Simulation summary

In15WSe16S8 (P1) was studied in r²SCAN+rVV10, where its volumetric mass density equals 4.40 g/cm3 and its cohesive energy per atom equals 3.44 eV atom⁻¹.